AuSrRbTe [P4/mmm]
functional: r2SCAN+rVV10
ρ_calc: 5.40 g cm⁻³
ΔE vs. competing phases: 219 meV/atom
cohesive energy Ec: 3.30 eV atom⁻¹

AlZn2MgCuSe2S3 [C2221]
functional: HSE06 hybrid DFT
volume: 21 Å^3/atom

LuLaSi2Se6 [R3]
functional: r2SCAN meta-GGA
K0: 19 GPa

W7OsO24 [P1]
functional: HSE06 hybrid DFT
computed band gap: 1.2 eV

LaBi11AuTa3O28 [P1], (011) surface
functional: r2SCAN meta-GGA
surface energy σ: 0.6 J m-2

Nd2NI3 [C2/m]
functional: vdW-DF-cx
remark: 4f moments left out
magnetic moment per atom: 0.0 Bohr magnetons per atom

SrH2S4 [P21]
functional: rev-vdW-DF2
volume: 19 Å^3/atom

Be4ON2 [R3m]
functional: r2SCAN+rVV10
magnetic moment per atom: 0.0 Bohr magnetons per atom

Sn2Pd4Cs3 [Fmmm]
functional: r2SCAN+rVV10
remark: the magnetic order is undecided
maximum local magnetic moment: 0.05 Bohr magnetons
net magnetization: 0.02 T
spin polarization ratio at the Fermi energy (absolute value): 13 %

LiNi2Sn2 [P-3m1], (11-20) surface
functional: r2SCAN meta-GGA
remark: on (11−20), O next to Li and Sn, H to Ni
dissociative chemisorption energy of H2O with fragments on neighbouring sites at the r²SCAN level: -0.75 eV

Bi2HgO4 [C2/m]
functional: r2SCAN+rVV10
K0: 50 GPa

Ga2Ni2YCa [P4mm]
functional: r2SCAN meta-GGA
E_form: -0.5 eV atom⁻¹

MoGaO4 [C2/m]
functional: HSE06 hybrid DFT
computed minimum direct energy gap: 2.71 eV

Mg4TeSe3 [R3m]
functional: HSE06 hybrid DFT
computed band gap: 2.5 eV

Rh2KGeO6 [P21/m]
functional: r2SCAN meta-GGA
remark: the magnetic order is undecided
magnetic moment per atom: 0.0 Bohr magnetons per atom

PaTcTe6SO16(SO4)3 [P1]
functional: r2SCAN+rVV10
K0: 34 GPa

NaCs2Ge3As [P213]
functional: r2SCAN meta-GGA
magnetic moment per atom: 0.0 Bohr magnetons per atom

Nb2KO5 [Cmcm]
functional: r2SCAN meta-GGA
volume: 14 Å^3/atom

GaVO4 [Cmcm]
functional: r2SCAN meta-GGA
magnetic moment per atom: 0.0 Bohr magnetons per atom

Mg2VB5 [R-3m]
functional: r2SCAN meta-GGA
volume: 10 Å^3/atom

6H-SiC, start: r²SCAN
functional: G₀W₀@r2SCAN
minimum direct G0W0 band gap (r2SCAN starting point): 4.46 eV
measured: SiC (3C, F-43m): smallest direct gap = 6.0 eV (298 K)

Al8Cu6PbCaO24 [Pm-3]
functional: r2SCAN meta-GGA
ΔE vs. competing phases: 35 meV/atom

In32As2Te15S31 [Cm], spin-unpolarized
functional: HSEsol
volume: 32 Å^3/atom

Ta49As6Se17 [Pmm2]
functional: r2SCAN+rVV10
average surface energy of the equilibrium crystal shape: 0.79 J m-2
fraction of the Wulff shape covered by the predominant {hkl} family: 72 %
flatness of the Wulff polyhedron: 4.92
equilibrium crystal shape (ECS) elongation: 1.01
Wadell sphericity of the Wulff polyhedron: 0.60
E_form (5 nm NP): -0.291 eV atom⁻¹